At the hybrid DFT (HSE06) level, Ge_Sb in zinc-blende GaSb [F-43m] (charge -1) shows a distance from Ge to Ga (the 4 nearest Ga) of 2.46 Å and a stretching force constant between Ge and Ga (the 4 nearest Ga) of 6.3 eV/Å².